r2SCAN meta-GGA run on In3NP2 [Cmc21], (110) surface, 3.8 Å film finished: theoretical band gap = 2.27 eV